With LDA, we obtain for Sc4BAs2 [I4/mmm, No. 139] a D(E) averaged from about 0.2 eV below to about 0.2 eV above EF of 0.640 states/eV per atom.